Calculated properties

Within HSE06 at r2SCAN's lattice, a native Si interstitial in 3C-SiC [F-43m] (3C polytype, +3 charge state, Td symmetry) is found to have an average distance between the defect Si atom and 4 neighboring C atoms of 1.828 Å.